{"compound": "tetragonal In4MnRu3Sn4", "space_group": "P4", "method": "r2SCAN", "remark": "doubtful: it includes the strain energy of another functional's geometry", "mixing energy relative to RuInSn and MnInSn in the P4/mbm structure [meV per atom]": -9.366}